Calculated properties

Be3Zn3P4 (space group Pmm2), (012) surface; r2SCAN; specific surface energy 0.46 J m⁻²
cubic Sr2Si (space group Fm-3m), (110) surface; r2SCAN; specific surface energy 0.59 J m⁻²
monoclinic Cs₂Se₂O₇(010) surface (space group C2/c); r2SCAN; specific surface energy 0.16 J m⁻²
rhombohedral CoAuS₂(01-12) surface (space group R-3m), without spin polarization; r2SCAN; specific surface energy 0.62 J m⁻²
LiGaS2 (space group I-42d), (110) surface; r2SCAN; specific surface energy 0.41 J m⁻²
TcTe2O6 (space group I4cm), (112) surface; r2SCAN (remark: may be polar); specific surface energy 0.71 J m⁻²
B6Sb (space group R-3m), (10-10) surface; r2SCAN+rVV10; specific surface energy 2.36 J m⁻²
Hf3O (space group R-3c), (10-10) surface; PBEsol; specific surface energy 2.18 J m⁻²
trigonal Sr₂AgCdSnBi(01-12) surface (space group P3m1); r2SCAN+rVV10; specific surface energy 0.83 J m⁻²
tetragonal CaFe₂Si₂(001) surface (space group I4/mmm); r2SCAN; specific surface energy 1.45 J m⁻²
orthorhombic Cr₂GeN(010) surface (space group Cmcm); r2SCAN; specific surface energy 1.06 J m⁻²
monoclinic HfTi₅C₆(131) surface (space group C2/m); r2SCAN; specific surface energy 1.78 J m⁻²
C14 Laves phase TaFe₂(0001) surface; r2SCAN; specific surface energy 2.89 J m⁻²
hexagonal ScBrCl(11-28) surface (space group P6₃mc); r2SCAN+rVV10; specific surface energy 0.44 J m⁻²
rhombohedral barium orthoborate(0001) surface (space group R-3c); r2SCAN; specific surface energy 0.44 J m⁻²
triclinic LiFeCr₄S₈(201) surface (space group P-1); r2SCAN; specific surface energy 0.60 J m⁻²
tetragonal MgB₄O₆F₂(104) surface (space group P4₁2₁2); r2SCAN+rVV10; specific surface energy 0.87 J m⁻²
tetragonal LiBe₄H₄(BH₄)₅(101) surface (space group P-4); r2SCAN; specific surface energy 0.06 J m⁻²
orthorhombic Co₃Ni₄Pt(111) surface (space group Pmmm); r2SCAN; specific surface energy 2.37 J m⁻²
tetragonal Mn₂BeSi₃(110) surface (space group P4mm), without spin polarization; r2SCAN; specific surface energy 2.17 J m⁻²
Co6NiGe (space group Fm-3m), (331) surface; r2SCAN; specific surface energy 2.06 J m⁻²
TaRe4C5 (space group Amm2), (051) surface; r2SCAN; specific surface energy 3.28 J m⁻²
monoclinic Al₂V₃O₆(10-1) surface (space group C2/m); r2SCAN+U; specific surface energy 1.18 J m⁻²
cubic ScAu₂Zn(110) surface (space group Fm-3m); r2SCAN; specific surface energy 1.14 J m⁻²